[r²SCAN] amorphous In-Zn oxide (In:Zn = 1:3), O atom (bonded to 1 In and 3 Zn; 1.91 Å from the defect) at interstitial H (charge -1; as a hydroxyl; nearest metals Zn at 2.4 Å, Zn at 2.5 Å, Zn at 2.6 Å, Zn at 2.6 Å and Zn at 2.7 Å) (remark: such values missed their lab check; a learned potential made the glass; it may ionize in a larger cell; metals trap two of the electrons, and in HSE06 such forms are almost never as stable as charge +1): C_Q (e²qQ/h) of ¹⁷O = 1.98 MHz, asymmetry parameter η of the electric field gradient tensor = 0.71
[r²SCAN-D4/SMD//B3LYP-D4 with 12 explicit outer waters] binding of C6H4O2²⁻ to [Fe(C6H4O2)(H2O)4]⁺ in water to give [Fe(C6H4O2)2(H2O)2]⁻ and 2 H2O, ligand, in any protonation state: catecholate (remark: the same calculation in ωB97M-V/SMD missed its lab check; the method's mean absolute error on like measurements is 1.9 log units; a ligand is largely a radical, so the oxidation state is only formal): log10 of the stability constant at 25 °C = 17.2
[r²SCAN] wurtzite-structure AlN with an overall cation-site In fraction of 8.33% and the dopants filling adjacent cation layers along c in turn, Al44In4N48 supercell, cell shape and volume relaxed to zero stress (remark: not checked against measurements): a-axis lattice parameter = 3.141 Å, c = 5.052 Å
[optB88-vdW//rev-vdW-DF2] CH3CH2CH2CH2 adsorbed on N/Ti-terminated TiN(100) (remark: the same calculation in rev-vdW-DF2 missed its lab check): formation energy referenced to gas-phase CH4 and H2 = 2.19 eV
[r²SCAN+rVV10] planar-constrained hexagonal h-AlN with 8.33% of the cations replaced by B, epitaxially strained to the (0001) plane of the wurtzite phase at +3% biaxial strain, single Al44B4N48 SQS: effective number of nearest neighbors of Al = 4.0, average first-shell bond length of Al = 1.887 Å, effective number of nearest neighbors of B = 3.0, average first-shell bond length of B = 1.530 Å, effective number of nearest neighbors of N = 3.4, average first-shell bond length of N = 1.808 Å
[r²SCAN+rVV10//rev-vdW-DF2] reaction Mo(N(CH3)2)4* → Mo(N(CH3)2)3* + N(CH3)2* on Mo(110) precovered with 3.4 C2H5 per nm², surface cell area 1.75 nm² (remark: the same calculation in rev-vdW-DF2 missed its lab check on clean surfaces' barriers): energy barrier for the surface reaction from the adsorbed initial state = 0.49 eV, apparent activation energy relative to the gas-phase reactant = -2.18 eV, change in transition-state energy from the clean surface, with both energies relative to the gas = 2.17 eV
[r²SCAN+rVV10] amorphous SiO2 with a surface OH density of 4.1 nm⁻², gain peak (mostly the antisymmetric Si-O stretch of O bonded to two Si) in the infrared difference spectrum (after less before, reacting groups only, field normal to the surface, 20 cm-1 line width) of the step O-H* + SiMe3Cl → O-SiMe3* + HCl, cell area 1.5 nm² (remark: such values missed their lab check in r2SCAN+rVV10; one small patch, and a learned potential made the glass; the product may have lower forms): harmonic vibrational wavenumber ν̃ = 1129 cm^-1
[r²SCAN on r²SCAN+rVV10 geometries] hydroxylated monoclinic HfO2 (-111) facet with 2.3 terminal OH and 2.3 μ-OH groups per nm², O atom (bonded to C and Hf) of intact adsorbed Hf(OMe)4, θ = 0.76 nm⁻² (remark: a bond of the surface opens): atoms-in-molecules (AIM) charge on O in the ground state = -1.23 e, atoms-in-molecules (AIM) charge on O with the core vacancy present and its charge counted = -0.70 e, screening electrons gained by the adsorbate with the core hole (Bader count, which overstates charge transfer) = 0.20
[ωB97M-V//ωB97X-D3(BJ)] gaseous SiH3NH (remark: not checked against measurements): IE_ad (rearranged cation structure) = 5.77 eV
[HSE06-D3(BJ)//r²SCAN+rVV10] amorphous Si3N4 surface with 4.3 NH2 nm⁻² and 4.3 NH nm⁻², reaction N-H* + MoCl5 → N-MoCl4* + HCl at a full inhibitor layer of butanoic acid (bound by nPrCOOH + NH2* → C4H7O2* + NH3; 4.3 per nm²), 1.16 nm² supercell (remark: not checked against measurements; its edge-sharing tetrahedra may be unusually reactive; one patch of a glass that a learned potential made; the separated products may be too high; the slab has a lower form): ΔE_r for non-interacting reactants going to non-interacting products = -0.40 eV
[r²SCAN ΔSCF on r²SCAN+rVV10 geometries] pristine Ru(0001), C atom (bonded to 3 H and C) of intact adsorbed BuOH, θ = 0.99 nm⁻² (remark: its lab check passed, but had no case like this): C 1s core-electron binding energy (CEBE) from E_F on a scale anchored to one measured line = 284.44 eV
[PBEsol] HfO2 (polar orthorhombic Pca2₁) doped with La on 6.25% of the cation sublattice and charge-balanced by vacancies on 1.56% of O sites, zero stress, single Hf30La2O63 SQS, single domain, axis 1 ∥ long axis, axis 3 ∥ P (fluorite reference) (remark: not checked against measurements): piezoelectric modulus d33 = -2.3 pm/V, piezoelectric modulus d31 = -2.9 pm/V, piezoelectric modulus d32 = -2.2 pm/V, piezoelectric modulus d15 = -3.6 pm/V, piezoelectric modulus d24 = 7.2 pm/V, d33,f (clamped film, along c) = -3.93 pm/V
[r²SCAN+rVV10] aniline adsorbed on bare monoclinic ZrO2(-111), adsorbed without dissociation, 0.75/nm²: adsorption energy (negative if bound) = -1.69 eV
[B2GP-PLYP-D3(BJ)//ωB97X-D3(BJ)] dissociation of RuF3(OH) into RuF2(OH) and F in the gas phase (remark: not checked against measurements; a ground state's spin is unsure): bond dissociation energy at 0 K = 3.47 eV
[RPBE//rev-vdW-DF2] the reaction CH3C(O)CHCHCHCH* + O* → CH2C(O)CHCHCHCH* + OH* on Rh(111) (remark: not checked against measurements): ΔE_rxn (species adsorbed separately) = 0.16 eV
[ωB97M(2)//PBE0-D3(BJ)] gas-phase reaction Al(iPr-amd)(CH3)2 → Al(CH3CH(CH3)NC(CH2)NCH(CH3)CH3)(CH3) + CH4, iPr-amd: N,N'-diisopropylacetamidinate (remark: the same calculation in ωB97M-V missed its lab check on main-group barriers): ΔH‡_298 (single step) = 257.5 kJ mol⁻¹
[TASK] a C dangling bond (backed by three Si, a C adatom over a second-layer C) near the interface of SiO2 on the polar faces of 4H-SiC, 0.4 Å into the amorphous SiO2 from interface 1, the Si face, (0001), of 4H-SiC against SiO2 (remark: one site in one model; the same calculation in HSE06 missed its lab check): E_t − E_v (+1/0), 4H-SiC = 2.08 eV, E_t − E_v (0/-1), 4H-SiC = 2.90 eV
[ωB97M-V/C-PCM//B3LYP-D4] F⁻ attack on Si(CH2SiH3)2(OH)-CH2SiH3 (a cluster representing SiC or SiCO) with Si–C cleavage in water, explicit solvation by 3 further H2O, 1 mol dm⁻³ etchant, by an associative mechanism (remark: this method missed its lab check): overall free-energy barrier ΔG‡ (25 °C, largest climb from the reactants or any earlier minimum) = 138.3 kJ mol⁻¹, log₁₀(k_TST/s⁻¹) per bond (25 °C, [etchant] = 1 M) = -11.4
[r²SCAN] amorphous indium gallium zinc oxide with an atomic ratio of In:Ga:Zn = 2:2:1, 98 O atoms, melt-quench model no. 3, without defects (remark: not checked against measurements; a learned potential made the glass): average initial-state chemical shift in O 1s binding energy for the 3 atoms coordinated to 2 Ga and 1 Zn, with respect to the mean over all oxygen atoms = -0.08 eV, average initial-state chemical shift in O 1s binding energy for the 15 atoms coordinated to 2 In and 1 Ga, with respect to the mean over all oxygen atoms = -0.14 eV, average initial-state chemical shift in O 1s binding energy for the 4 atoms coordinated to 2 In and 2 Ga, with respect to the mean over all oxygen atoms = 0.45 eV, avg. O 1s ΔBE vs. overall mean (initial state, 11 sites bonded to 2 In + 1 Ga + 1 Zn) = -0.08 eV, average initial-state chemical shift in O 1s binding energy for the 4 atoms coordinated to 2 In and 1 Zn, with respect to the mean over all oxygen atoms = -0.48 eV, average initial-state chemical shift in O 1s binding energy for the 8 atoms coordinated to 3 In and 1 Ga, with respect to the mean over all oxygen atoms = 0.13 eV
[r²SCAN] gallium nitride, H–Fe complex (H_i–Fe_Ga), charge 0, Cs symmetry, atom: the defect's H, with 1 N and 1 Fe as neighbours: ∠N–H–Fe = 180 degrees
[transition-state theory on optB88-vdW//r²SCAN+rVV10 (no better than guessing on published processes)] bare W(110) versus amorphous Si3N4 with 4.3 NH2 and 4.3 NH per nm², initial uptake of MoCl5 after the inhibitor 1-hexene (100 Pa; a full layer wherever it stays), precursor at 10 Pa (remark: r2SCAN+rVV10 missed its lab check on sticking probabilities; first steps on ideal surfaces, not a film's selectivity; one patch of a glass that a learned potential made; the slab has a lower form; this approach missed its lab check on selectivity; uptake on Si3N4 may be too high; uptake on W(110) is rough): base-10 logarithm of the uptake rate on W(110) relative to Si3N4 at 250 °C = 0.0, base-10 logarithm of the uptake rate on W(110) relative to Si3N4 at 400 °C = 0.0, base-10 logarithm of the uptake rate on W(110) relative to Si3N4 at 550 °C = 0.4
[ωB97M(2)//PBE0-D3(BJ)] gas-phase reaction YCp3 + HF → YCp2F + CpH (remark: not checked against measurements): ΔrH(298 K) = -33.7 kJ mol⁻¹
[HSE06] CuAu-I ordered InGaAs2 (P-4m2), H–vacancy complex (H_i–V_In), alloy with ordered site occupancies, energetically preferred defect structure taken separately for each charge (remark: not checked against measurements): formation energy change ΔE_form at the VBM for defect charge -2 and a -1.5% hydrostatic change in cell volume = -118 meV, formation energy change ΔE_form at the VBM for defect charge -2 and a +1.5% hydrostatic change in cell volume = 99 meV, formation energy at -2% (001) biaxial strain relative to the unstrained crystal, charge state -2, Fermi level at the valence band maximum = -389 meV, formation energy at +2% (001) biaxial strain relative to the unstrained crystal, charge state -2, Fermi level at the valence band maximum = 231 meV, strain-induced shift in formation energy for the lowest-energy defect orientation, uniaxial stress along tetragonal [100], -1% strain, q = -2, E_F = E_VBM = -175 meV, strain-induced shift in formation energy for the lowest-energy defect orientation, uniaxial stress along tetragonal [100], +1% strain, q = -2, E_F = E_VBM = 1 meV
[r²SCAN] amorphous Ga2O3, Ga atom (neighbours O at 1.81, 1.88, 1.89 and 1.93 Å; nearest metal Ga at 3.01 Å; 4.31 Å from the defect) at an O vacancy (charge +1; the missing O was bonded to 3 Ga; nearest metals Ga at 1.7 Å, Ga at 1.9 Å, Ga at 2.5 Å, Ga at 3.0 Å and Ga at 3.5 Å) (remark: a learned potential made the glass; this form is never the stable one in HSE06): s-orbital spin population in the atom's PAW sphere = 0.004 electrons, on-site p spin magnetisation within the PAW radius = 0.005 electrons, n_d↑ − n_d↓ in the atom's PAW sphere = 0.001 electrons
[LAK on r²SCAN geometries] amorphous In2O3, In atom (bonded to 4 O; 3.99 Å from the defect) at an O vacancy holding one H (charge +1; as H on metal; the missing O was bonded to 4 In; nearest metals In at 1.9 Å, In at 2.2 Å, In at 2.3 Å, In at 2.5 Å and In at 3.7 Å) (remark: such values missed their lab check, which had only other elements; a learned potential made the glass): ¹¹⁵In NMR quadrupolar coupling parameter C_Q = 101 MHz
[PBEsol] diffusion of the Al self-interstitial along the coincidence interface of Al3Sc(111) with N-terminated WC-type TaN(0001), 1:4 lattice match, 0° rotation, strains of -1.6% and -1.6% in TaN (remark: the same calculation in r2SCAN missed its lab check; an idealized interface): migration barrier along [10-1] = 0.14 eV, migration barrier along [-12-1] = 0.14 eV, excess migration barrier over bulk for the easiest direction = 0.10 eV, migration barrier in the easiest direction minus the bulk's, plus the segregation energy = -0.47 eV
[rev-vdW-DF2] cyclo[CH(SiCl)CHCHCHCH]* → cyclo[CH(Si)CHCHCHCH]* + Cl* on the Si-terminated (111) surface of CoSi2 (remark: not checked against measurements): ΔE_rxn (species adsorbed separately) = 0.05 eV
[LAK on r²SCAN geometries] amorphous phase of InGaZnO4 (270 K/ps quench), O atom (bonded to 1 In, 1 Ga and 1 Zn; 2.77 Å from the defect) at interstitial H (charge -1; as H on metal; nearest metals Zn at 1.6 Å, In at 1.8 Å, Ga at 2.5 Å, Zn at 3.0 Å and In at 3.2 Å) (remark: such values missed their lab check; a learned potential made the glass; usually not the lowest form at this charge): C_Q (e²qQ/h) of ¹⁷O = -4.69 MHz
[r²SCAN+rVV10] a-Si:H with C_H = 10 at.% (simulation cell: H12Si108), one CH4 molecule, lowest-energy solute site in one amorphous cell, centred 2.53 Å from the nearest atom of the solute-free host, minimum solute–host separation r(H–H) = 2.21 Å (remark: not checked against measurements; a learned potential made the glass): energy of solution from the gas phase (negative if energetically favourable) = -0.31 eV, zero-point correction to the dissolution energy = 0.04 eV
[binary-encounter-Bethe (BEB) theory on Hartree-Fock orbitals with an ωB97M-V threshold] gaseous MnBr(CO)2, name: bromodicarbonylmanganese (remark: not checked against measurements; Hartree-Fock's electronic state may differ from DFT's): maximum total ionisation cross section by electron impact = 11.9 Å², incident electron energy at maximum ionization cross section = 80 eV
[scalar-relativistic MP2] isolated neutral C–Cd atom pair, lowest potential curve found, separated-atom asymptote set to zero (remark: not checked against measurements): pair interaction energy at an interatomic distance of 0.15 Å = 9486.7 eV, pair interaction energy at an interatomic distance of 0.2 Å = 5577.9 eV, pair interaction energy at an interatomic distance of 0.25 Å = 3498.6 eV, pair interaction energy at an interatomic distance of 0.3 Å = 2290.2 eV, pair interaction energy at an interatomic distance of 0.35 Å = 1565.5 eV, pair interaction energy at an interatomic distance of 0.4 Å = 1115.3 eV
[PBEsol] interstitial boron at the commensurate interface between Ti(0001) and silicon-terminated CoSi2(111), one solute per 0.86 nm² of interface, lattice-matched at 7:12 surface cells with a 10.9° twist, mismatch strain of -2.2% and -2.2% taken up by Ti (remark: the same calculation in r2SCAN missed its lab check; an idealized interface, with no sites tried inside the Ti; the partner has distorted; the fracture surfaces are metastable; the interface was relaxed in a higher electronic state; the conductor would break within itself first): Rice-Wang strengthening energy per solute atom (positive = strengthening, negative = embrittling), solute remaining on the CoSi2 surface = 1.52 eV